Calculated properties

With optB88-vdW//rev-vdW-DF2, we obtain for decomposition of adsorbed CCN to adsorbed CN and adsorbed atomic carbon on the Ru(10-15) surface (remark: the same calculation in rev-vdW-DF2 missed its lab check) a reaction barrier measured from the adsorbed reactant of 1.08 eV.

With optB88-vdW//rev-vdW-DF2, we obtain for Mo(CH2CHCHCH)_ads → Mo_ads + CH2CHCHCH_ads on molybdenum (110) (remark: the same calculation in rev-vdW-DF2 missed its lab check) a reaction barrier measured from the adsorbed reactant of 0.54 eV.

With RPBE//rev-vdW-DF2, we obtain for the reaction Rh(acac)(CO)2* → Rh(CO)2* + acac* on Rh(111) precovered with 3.8 NH per nm² (1.57 nm² cell, acac: acetylacetonate) a reaction barrier measured from the adsorbed reactant of 0.96 eV, an apparent activation barrier, referenced to the gas-phase reactant of 0.72 eV and a transition-state energy relative to that on the clean surface, both referenced to the gas phase of 0.49 eV.

Calculations on the reaction Ir(EtCp)(cod)* → Ir(cod)* + (EtCp)* on Ir(211) (cod: 1,5-cyclooctadiene) with RPBE//rev-vdW-DF2 yield a reaction barrier measured from the adsorbed reactant of 0.15 eV and an apparent activation barrier, referenced to the gas-phase reactant of -0.46 eV.

With RPBE//rev-vdW-DF2, we obtain for CHCN* → CH* + CN* on Ni(111) a reaction barrier measured from the adsorbed reactant of 0.75 eV.